DFT results

Within r2SCAN+rVV10, the reaction Zn(acac)* + F* + Hacac(g) → Zn(acac)2* + HF(g) at a top Zn atom (originally bonded to 5 F) on (110) facet of ZnF₂ (simulation cell with a 1.65 nm² cross-section parallel to the surface) (remark: not checked against measurements; a state may be metastable; crowded by its periodic images) is found to have a ligand uptake energy (negative = exothermic) of 0.39 eV.
The reaction Zr(CH3)2* + F* + CH4(g) → Zr(CH3)3* + HF(g) at a top Zr atom (originally bonded to 6 F) on amorphous ZrF4 (1.39 nm² cell) was studied in r2SCAN+rVV10 (remark: not checked against measurements; one site of one small amorphous model), where its ligand uptake energy (negative = exothermic) equals 2.98 eV.
The reaction Al* + NH3(g) → Al(NH3)* at a top Al atom (originally bonded to 3 F and 3 O) on fluorinated α-Al2O3(0001), with 10.2 F per nm² (in a rebuilt form of the surface, 1.37 nm² cell) was studied in HSE06-D3(BJ)//r2SCAN+rVV10 (remark: not checked against measurements; a state may be metastable; the starting site has a lower form; the surface has many rebuilt forms, and lower ones may exist), where its ligand uptake energy (negative = exothermic) equals -2.25 eV.
The reaction Hf* + F* + Sn(acac)2(g) → Hf(acac)* + SnF(acac)(g) at a top Hf atom (originally bonded to 6 F) on (100) facet of HfF₄ (simulation cell with a 1.52 nm² cross-section parallel to the surface) was studied in RPBE//r2SCAN+rVV10 (remark: not checked against measurements), where its ligand uptake energy (negative = exothermic) equals -0.65 eV.
The reaction Ag* + Cl* + Hacac(g) → Ag(acac)* + HCl(g) at a top Ag atom (originally bonded to 4 Cl) on (100) facet of AgCl (simulation cell with a 1.81 nm² cross-section parallel to the surface) was studied in r2SCAN+rVV10 (remark: not checked against measurements; the whole slab distorted, so it may not be the real surface), where its ligand uptake energy (negative = exothermic) equals 0.77 eV.
The reaction Hf(N2H4)* + N2H4(g) → Hf(N2H4)2* at a top Hf atom (originally bonded to 4 O and 3 Cl) on chlorinated monoclinic HfO₂(-111) surface at a Cl coverage of 9.2 nm⁻² (simulation cell with a 1.31 nm² cross-section parallel to the surface) was studied in rev-vdW-DF2//r2SCAN+rVV10 (remark: not checked against measurements; includes the strain of a crowded layer; may include a rearrangement of the surface), where its ligand uptake energy (negative = exothermic) equals -0.99 eV.
Within HSE06-D3(BJ)//r2SCAN+rVV10, the reaction Al(HCOO)2* + F* + HCOOH(g) → Al(HCOO)3* + HF(g) at a top Al atom (originally bonded to 4 F and 2 O) on amorphous form of AlOF (with surface reconstruction, 1.39 nm² surface cell) (remark: not checked against measurements; a state may be metastable; one site of one small amorphous model) is found to have a ligand uptake energy (negative = exothermic) of 0.66 eV.
The reaction Hf(acnac)2* + Hacnac(g) → Hf(acnac)3* + H* (on O) (acnac = 4-iminopent-2-en-2-olate) at a top Hf atom (originally bonded to 6 O) on bare monoclinic HfO2(-111) (1.31 nm² cell) was studied in ωB97M-V//r2SCAN+rVV10 (remark: not checked against measurements; a state may be metastable; crowded by its periodic images; the last uptake includes an O atom's return to its site), where its ligand uptake energy (negative = exothermic) equals -0.77 eV.
Within ωB97M-V//r2SCAN+rVV10, the reaction Sc(Me2amd)2* + F* + H(Me2amd)(g) → Sc(Me2amd)3* + HF(g) (Me2amd = N,N'-dimethylacetamidinate) at a top Sc atom (originally bonded to 5 F) on fivefold site of ScF₃(100) (simulation cell with a 1.62 nm² cross-section parallel to the surface) (remark: not checked against measurements; a state may be metastable; crowded by its periodic images; includes a rearrangement of the surface) is found to have a ligand uptake energy (negative = exothermic) of 0.80 eV.
Within HSE06-D3(BJ)//r2SCAN+rVV10, the reaction AlBr2* + F* + HBr(g) → AlBr3* + HF(g) at a top Al atom (originally bonded to 5 F) on amorphous form of AlF₃ (simulation cell with a 1.39 nm² cross-section parallel to the surface) (remark: not checked against measurements; a state may be metastable; one site of one small amorphous model) is found to have a ligand uptake energy (negative = exothermic) of 0.94 eV.
The reaction Sn(HCOO)* + F* + HCOOH(g) → Sn(HCOO)2* + HF(g) at a top Sn atom (originally bonded to 5 O and 1 F) on fluorinated rutile SnO2(110), with 9.3 F per nm² (1.29 nm² cell) was studied in r2SCAN+rVV10 (remark: not checked against measurements; a state may be metastable; sensitive to the slab's thickness), where its ligand uptake energy (negative = exothermic) equals 0.73 eV.
Within HSE06-D3(BJ)//r2SCAN+rVV10, the reaction Ga(CH3)2* + F* + Al(CH3)3(g) → Ga(CH3)3* + AlF(CH3)2(g) at a top Ga atom (originally bonded to 3 F and 2 O) on fluorinated beta-Ga₂O₃(010), 11.6 F/nm² (simulation cell with a 1.37 nm² cross-section parallel to the surface) (remark: not checked against measurements; a state may be metastable; the surface is metastable, as it has a lower form) is found to have a ligand uptake energy (negative = exothermic) of -0.18 eV.
The reaction Si* + F* + HCOOH(g) → Si(HCOO)* + HF(g) at a top Si atom (originally bonded to 3 N and 1 F) on β-Si₃N₄(0001) with F and NH coverages of 6.0 and 6.0 nm⁻², respectively (simulation cell with a 1.50 nm² cross-section parallel to the surface) was studied in HSE06-D3(BJ)//r2SCAN+rVV10 (remark: not checked against measurements), where its ligand uptake energy (negative = exothermic) equals 0.57 eV.
Within r2SCAN+rVV10, the reaction Ru* + CO(g) → Ru(CO)* at the added Ru atom (originally bonded to 3 Ru) on adatom on Ru(0001) (simulation cell with a 1.57 nm² cross-section parallel to the surface) (remark: not checked against measurements; its electronic state is in doubt) is found to have a ligand uptake energy (negative = exothermic) of -1.97 eV.
Within RPBE//r2SCAN+rVV10, the reaction La* + F* + Hacnac(g) → La(acnac)* + HF(g) (acnac = 4-iminopent-2-en-2-olate) at a top La atom (originally bonded to 9 F) on (0001) facet of LaF₃ (simulation cell with a 1.33 nm² cross-section parallel to the surface) (remark: not checked against measurements) is found to have a ligand uptake energy (negative = exothermic) of 1.10 eV.
The reaction In* + pyridine(g) → In(py)* (py = pyridine) at a top In atom (originally bonded to 6 F) on InF3(01-12) (1.17 nm² cell) was studied in rev-vdW-DF2//r2SCAN+rVV10 (remark: not checked against measurements), where its ligand uptake energy (negative = exothermic) equals -1.12 eV.
Within rev-vdW-DF2//r2SCAN+rVV10, the reaction Li* + F* + HCl(g) → LiCl* + HF(g) at a top Li atom (originally bonded to 5 F) on (100) facet of LiF (simulation cell with a 1.18 nm² cross-section parallel to the surface) (remark: not checked against measurements) is found to have a ligand uptake energy (negative = exothermic) of 0.36 eV.
Within ωB97M-V//r2SCAN+rVV10, the reaction Y(HCOO)2* + HCOOH(g) → Y(HCOO)3* + H* (on O) at a top Y atom (originally bonded to 5 O) on clean bixbyite Y₂O₃(111) (simulation cell with a 1.94 nm² cross-section parallel to the surface) (remark: not checked against measurements; a state may be metastable) is found to have a ligand uptake energy (negative = exothermic) of -1.83 eV.
Within r2SCAN+rVV10, the reaction Mo* + HCOOH(g) → Mo(HCOO)* + 0.5 H2(g) at the added Mo atom (originally bonded to 4 Mo) on adatom on Mo(110) (simulation cell with a 1.75 nm² cross-section parallel to the surface) (remark: not checked against measurements) is found to have a ligand uptake energy (negative = exothermic) of -2.40 eV.
The reaction Ni(HCOO)* + HCOOH(g) → Ni(HCOO)2* + H* (on O) at a top Ni atom (originally bonded to 5 O) on clean NiO(100) slab (simulation cell with a 1.38 nm² cross-section parallel to the surface) was studied in ωB97M-V//r2SCAN+rVV10 (remark: not checked against measurements), where its ligand uptake energy (negative = exothermic) equals -0.66 eV.
The reaction Sc* + HCOOH(g) → Sc(HCOO)* + H* (on O) at a top Sc atom (originally bonded to 5 O) on bare bixbyite Sc2O3(111) (1.67 nm² cell) was studied in ωB97M-V//r2SCAN+rVV10 (remark: not checked against measurements; a state may be metastable), where its ligand uptake energy (negative = exothermic) equals -2.46 eV.
Within r2SCAN+rVV10, the reaction Mn* + PMe3(g) → Mn(PMe3)* at a top Mn atom (originally bonded to 5 Cl) on (10-14) facet of MnCl₂ (simulation cell with a 1.58 nm² cross-section parallel to the surface) (remark: not checked against measurements) is found to have a ligand uptake energy (negative = exothermic) of -1.26 eV.
Within HSE06-D3(BJ)//r2SCAN+rVV10, the reaction Zn(NH2)* + F* + NH3(g) → Zn(NH2)2* + HF(g) at a top Zn atom (originally bonded to 4 F and 1 O) on fluorinated wurtzite ZnO (10-10) surface with an F coverage of 11.9 nm⁻² (simulation cell with a 1.34 nm² cross-section parallel to the surface) (remark: not checked against measurements; the surface is metastable, as it has a lower form) is found to have a ligand uptake energy (negative = exothermic) of 0.26 eV.
The reaction Zr(hfac)* + F* + Hhfac(g) → Zr(hfac)2* + HF(g) at a top Zr atom (originally bonded to 6 F) on (100) surface of β-ZrF₄ (simulation cell with a 1.54 nm² cross-section parallel to the surface) was studied in rev-vdW-DF2//r2SCAN+rVV10 (remark: not checked against measurements; crowded by its periodic images), where its ligand uptake energy (negative = exothermic) equals 0.37 eV.